DFT results

compound; symmetry; theory; volume [Å³/atom]
Co2Sb2O5; #14; r2SCAN+U+rVV10; 14.6
MoN9; #87; r²SCAN; 16.9